| Formula | Symmetry | Case | measured | Theory | Remark | Result |
|---|---|---|---|---|---|---|
| MoBr4* on the Si-terminated hexagonal MoSi2(10-11) surface | - | - | - | detailed balance with unit sticking on rev-vdW-DF2 | this method missed its lab check on binding energies; the surface itself rearranges | log10 of the desorption rate constant in s⁻¹ (200 °C) -15.4; log10 of the desorption rate constant in s⁻¹ (300 °C) -9.5; log10 of the desorption rate constant in s⁻¹ (400 °C) -5.3 |
| Mg/Ti co-substituted wurtzite GaN with cation-site fractions of 16.7% Mg and 16.7% Ti | - | (0001) film at 0% biaxial strain, one quasi-random Ga32Mg8Ti8N48 cell, single domain | - | r²SCAN+rVV10 | not checked against measurements | elastic constant C11 304 GPa; elastic constant C12 133 GPa; elastic constant C13 111 GPa; elastic constant C33 291 GPa; elastic constant C44 81 GPa |
| the gas-phase silylation IrCl3 + Si2H6 → Ir(SiH3)Cl2 + SiH3Cl | - | - | - | PBE0-D3(BJ)//ωB97X-D3(BJ) | not checked against measurements; strong spin-orbit coupling is left out | activation enthalpy at 298 K (from separated reactants, triplet path) -60.9 kJ/mol |
| gas-phase dissociation Si(O)MeCl → SiMeCl + O | - | - | - | B2GP-PLYP-D3(BJ)//ωB97X-D3(BJ) | not checked against measurements | bond dissociation energy at 0 K 6.15 eV |
| (100)-oriented TiN surface | Fm-3m, No. 225 | unreconstructed | TiN (Fm-3m): work function 3.74 eV (approximate value) | RPBE on rescaled PBEsol geometries | not checked against measurements | work function 2.78 eV |
| step TiHF3* + H* → TiF3* + H2* on the Al-terminated γ-TiAl(110) surface | - | - | - | optB88-vdW//rev-vdW-DF2 | the same calculation in rev-vdW-DF2 missed its lab check; the saddle is only one stage's, and another may be higher; DFT didn't follow the whole path | activation barrier from the separately adsorbed reactants 1.37 eV |
| amorphous phase of In-Ga-Zn-O with 4:1:1 cation stoichiometry | - | O atom (bonded to 4 In; 3.36 Å from the defect) at an O vacancy holding one H (charge -1; as H on metal; the missing O was bonded to 3 In and 1 Zn; nearest metals Ga at 1.7 Å, In at 1.7 Å, In at 2.5 Å, In at 2.9 Å and Zn at 3.2 Å) | - | r2SCAN meta-GGA | such values missed their lab check; a learned potential made the glass; metals trap two of the electrons, and in HSE06 such forms are almost never as stable as charge +1 | quadrupole coupling C_Q of ¹⁷O -2.12 MHz; field-gradient asymmetry η 0.28 |
| amorphous phase of In-Ga-Zn-O with 1:1:2 cation stoichiometry | - | O atom (bonded to 1 In, 1 Ga and 1 Zn; 2.81 Å from the defect) at interstitial H (charge -1; as H on metal; nearest metals Zn at 1.7 Å, In at 1.9 Å, Ga at 2.9 Å, Zn at 3.4 Å and Zn at 3.5 Å) | - | HSE06 on r²SCAN geometries | such values missed their lab check; a learned potential made the glass; usually not the lowest form at this charge | quadrupole coupling C_Q of ¹⁷O 4.83 MHz |
| gaseous VCl3(NCO)⁺ | - | singlet, cation of: trichloro(isocyanato)vanadium | - | ωB97X-D3(BJ) | - | Hirshfeld charge on the V atom 0.53 e; Hirshfeld charge on each Cl atom 0.11 e; Hirshfeld charge on the isocyanato ligand 0.14 e |
| CH3C(CH3)NCCH2 adsorbed on Si-terminated CoSi2(111) | - | - | - | rev-vdW-DF2 | - | shortest bond from adsorbate C to surface Co 1.97 Å; shortest bond from adsorbate C to surface Si 1.92 Å; shortest bond from adsorbate N to surface Si 1.95 Å; longest C-C bond length within the adsorbate 1.49 Å; longest C-N bond length within the adsorbate 1.45 Å |
| a Ga dangling bond (backed by three N) with added Cl near the interface of Al2SiO5 on GaN(0001) | - | 0.8 Å into the GaN from interface 1, the Ga face, (0001), of GaN against Al2SiO5 | - | TASK | one site in one model; a metastable level in HSE06; a lower structure may be missing; the passivant also bonds to other atoms; includes a wider rearrangement of the stack; the same calculation in HSE06 missed its lab check | transition level above valence band of GaN (+2/+1) 0.30 eV |
| unmodified cobalt (0001) | - | ordered monolayer of the alcohol C8H18O (R-OH → RO* + ½ H2, R = octyl), 4.76 molecules per nm², 1 per cell | - | rev-vdW-DF2 | not checked against measurements; uncertain by about 0.2 μB | change in the ferromagnetic slab's spin moment on coating 0.0 μB per molecule |
| isolated neutral C–Rb atom pair | - | lowest electronic state found, spin-unrestricted | - | scalar-relativistic r²SCAN | - | net number of unpaired spins (0.4 Å apart) 1; net number of unpaired spins (0.45 Å apart) 1; net number of unpaired spins (0.5 Å apart) 1; net number of unpaired spins (0.6 Å apart) 1; net number of unpaired spins (0.7 Å apart) 1; net number of unpaired spins (0.8 Å apart) 1 |
| layered hexagonal polymorph of ZnO with its layers kept planar | - | clamped to the wurtzite phase's (0001) plane at 0% biaxial strain | - | r²SCAN+rVV10 | not checked against measurements | lattice constant a 3.225 Å; lattice constant c 4.827 Å |
| WClBr2 + Cl channel of gas-phase WCl2Br2 dissociation | - | - | - | ωB97M-V//ωB97X-D3(BJ) | not checked against measurements | bond dissociation energy at 0 K 3.83 eV |
| TaC | Fm-3m, No. 225 | vacancy-mediated migration of lithium, on Ta's site, paired with a vacancy of Ta | - | r2SCAN meta-GGA | this method missed its lab check; the lowest pair isn't fully relaxed; may not be converged with the cell's size | activation energy of diffusion at a fixed vacancy concentration 4.89 eV |
| cerium-doped ZrO2 in the polar Pca2_1 phase, Ce on 3.12% of cation sites | - | stress-free, one quasi-random Zr31CeO64 cell | - | DFT-LDA | - | mean static permittivity (at fixed strain) 25.2; static permittivity along the long axis a (at fixed strain) 21.8; static permittivity along b (at fixed strain) 27.3; static permittivity along the polar axis c (at fixed strain) 26.6 |
| NH2/OH/NH-terminated amorphous Si2N2O (1.7, 3.4 and 3.4 groups/nm², respectively) | - | tetrakis(dimethylamido)hafnium adsorbed, 1.18 nm² cell | - | transition-state theory on optB88-vdW//r²SCAN+rVV10 | not checked against measurements; crowded by its periodic images; one patch of a glass that a learned potential made; the adsorbed molecule has a nearly broken bond; the slab has a lower form | Arrhenius activation energy of molecular desorption (250 °C) 1.31 eV; log10 of the rate constant of molecular desorption in s⁻¹ (150 °C) 8.8; log10 of the rate constant of molecular desorption in s⁻¹ (250 °C) 11.8 |
| CoO | R3m | - | - | rev-vdW-DF2 | has imaginary modes; open d shells are described poorly without a U | energy of a R-3m structure above this one 0.051 eV/atom; energy of a P63mc structure above this one 0.038 eV/atom |
| subsurface interstitial B under the Ru/Si-terminated CsCl-type RuSi(110) surface | - | 1.4 B atoms/nm², most stable site 2.15 to 4.3 Å deep | - | rev-vdW-DF2 | - | vibrational frequency of B in the fixed host (lowest of three modes) 593 cm⁻¹; vibrational frequency of B in the fixed host (middle of three modes) 602 cm⁻¹; vibrational frequency of B in the fixed host (highest of three modes) 880 cm⁻¹ |
| the gas-phase dissociation SiHI⁺ → SiH + I⁺ | - | - | - | ωB97M-V//ωB97X-D3(BJ) | not checked against measurements | dissociation energy at 0 K 4.51 eV |
| SiO2 (amorphous, low density) | - | one CH4 molecule, at one cell's bottleneck, in a ring of 8 Si and 8 O atoms, centred 2.62 Å from the nearest atom of the undisturbed glass, closest contact H to O 2.31 Å, at the transition state | - | r²SCAN+rVV10 | the glass is a bond-switching model | harmonic wavenumber of the guest with the glass held still (highest mode) 3250 cm-1; harmonic wavenumber of the guest with the glass held still (2nd highest mode) 3170 cm-1; harmonic wavenumber of the guest with the glass held still (3rd highest mode) 3130 cm-1; harmonic wavenumber of the guest with the glass held still (4th highest mode) 3030 cm-1; harmonic wavenumber of the guest with the glass held still (5th highest mode) 1540 cm-1; harmonic wavenumber of the guest with the glass held still (6th highest mode) 1540 cm-1 |
| Al3V | I4/mmm, No. 139 | stoichiometric crystal, D022 structure | - | r²SCAN + transition-state theory with r²SCAN vibrations | this method missed its lab check on diffusion in compounds; uses lower magnetic states in which it wasn't relaxed; a lower path may exist | Arrhenius activation energy at 300 °C of the net-transport (not tracer) diffusivity of V (along c) 4.44 eV; log10 of the net-transport (not tracer) diffusivity of V in cm²/s at 100 °C (along c) -59.4; log10 of the net-transport (not tracer) diffusivity of V in cm²/s at 300 °C (along c) -38.5; log10 of the net-transport (not tracer) diffusivity of V in cm²/s at 400 °C (along c) -32.7; prefactor of the net-transport (not tracer) diffusivity of V (along c) 3 cm²/s; activation volume of the net-transport (not tracer) diffusivity of V (along c) 1.75 atomic volumes |
| TiSi2 | Fddd, No. 70 | Ga dissolved, rich limits set by the pure elements or spontaneous vacancies, ignoring other compounds | - | PBEsol on r²SCAN geometries | not checked against measurements | equilibrium activation energy of diffusion as an interstitial, from its most stable site (Ti-rich) 3.70 eV; equilibrium activation energy of diffusion as an interstitial, from its most stable site (Si-rich) 2.69 eV |
| NiSi | Pnma, No. 62 | boron interstitial migration, in the fastest direction, along [100], under 1 bar each of B2H6 and H2, as if the solution stayed dilute and no compound formed | - | r²SCAN+rVV10 + harmonic transition-state theory on rescaled r²SCAN geometries and vibrations | not checked against measurements; a lower path may have been missed | log10 of the permeability in atoms/(m s) (100 °C) -11.8; log10 of the permeability in atoms/(m s) (400 °C) 5.9; log10 of the permeability in atoms/(m s) (800 °C) 14.3 |
| gadolinium- and titanium-doped Pca2_1 HfO2 with the two dopants on 6.25% and 3.12% of the cation sites respectively and 1.56% of the O sites vacant for charge compensation | - | stress-free, one quasi-random Hf29Gd2TiO63 cell, single domain, axis 1 the long one and 3 along the polarization as counted from fluorite | - | r²SCAN+rVV10 | not checked against measurements | elastic constant C44 88 GPa; elastic constant C55 82 GPa; elastic constant C66 123 GPa |
| polar orthorhombic (Pca21) Hf0.5Zr0.5O2 with Al on 6.25% of the cation sites and compensating vacancies on 1.56% of the O sites | - | (001) film at -3% biaxial strain, one quasi-random Hf15Zr15Al2O63 cell, uniform polarization reversal through the tetragonal structure | - | r²SCAN+rVV10 | - | volume per cation site (at the transition state) 31.85 Å³; theoretical band gap (at the transition state) 4.14 eV |
| HfO2 (amorphous, surface OH: 6.7 nm⁻²) | - | band of the bend of OH bonded to two Hf (the 5th highest in wavenumber of 5 such; one mode per cell), 1.2 nm² cell | - | DFT (PBEsol) | such values missed their lab check in r2SCAN+rVV10; one small patch, and a learned potential made the glass | harmonic wavenumber 650 cm-1 |
| gas-phase addition reaction of MoOCl4 with H2 giving MoH(OH)Cl4 | - | - | - | transition-state theory with Eckart tunneling on CCSD(T)//ωB97X-D3(BJ) | not checked against measurements; may be far slower at low pressure; its basis overbinds saddles with such heavy atoms, so the barrier is probably too low | log10 of the rate constant in cm³ molecule⁻¹ s⁻¹ (100 °C, high-pressure limit) -40.7; log10 of the rate constant in cm³ molecule⁻¹ s⁻¹ (200 °C, high-pressure limit) -35.1; log10 of the rate constant in cm³ molecule⁻¹ s⁻¹ (300 °C, high-pressure limit) -31.1; log10 of the rate constant in cm³ molecule⁻¹ s⁻¹ (400 °C, high-pressure limit) -28.3 |
| the reaction CH3CHC(O)CHC* → CH2CHC(O)CHC* + H* on Ru(0001) | - | - | - | harmonic transition-state theory on rev-vdW-DF2 | this method missed its lab check on barriers | log10 of the forward rate constant in s⁻¹ (200 °C) 9.4; log10 of the forward rate constant in s⁻¹ (300 °C) 10.0; log10 of the forward rate constant in s⁻¹ (400 °C) 10.5; log10 of the backward rate constant in s⁻¹ (300 °C, per site at unit coverages) 5.4 |
| amorphous Si3N4 with 4.3 NH2 and 4.3 NH per nm² | - | etch step (*N)3Si(NH2) + H2O(g) → (*N)2Si(NH2)(OH) + *NH (H2O breaking the Si-N back bond), at the Si that starts bonded to N at 1.73, N at 1.73, N at 1.79 and N at 1.79 Å, whose 1.79 Å bond breaks, 1.16 nm² cell | - | r²SCAN+rVV10 | one patch of a glass that a learned potential made; one site of one small amorphous model; the surface is metastable, as it has a lower form | Si-O distance at the transition state (a bond that the reaction forms) 1.88 Å; N-H distance at the transition state (a bond that the reaction forms) 1.36 Å; O-H distance at the transition state (a bond that the reaction breaks) 1.15 Å; Si-N distance at the transition state (a bond that the reaction breaks) 2.17 Å; lower bound on the transition state's imaginary frequency 851 cm-1 |
| amorphous phase of In-Ga-Zn-O with 5:1:6 cation stoichiometry | - | O atom (bonded to 2 In and 2 Zn; 2.63 Å from the defect) at interstitial H (charge -1; as H on metal; nearest metals Zn at 1.9 Å, In at 2.0 Å, In at 2.2 Å, Zn at 3.2 Å and Ga at 3.3 Å) | - | r2SCAN meta-GGA | not checked against measurements; a learned potential made the glass; usually not the lowest form at this charge; without the cell's charged background, about 0.2 eV higher per unit of positive charge; with the core hole its sign may differ | initial-state O 1s binding-energy shift (relative to its element's mean in the defect-free film) 0.04 eV; initial-state O 1s binding-energy shift (relative to the same atom without the defect) -0.31 eV |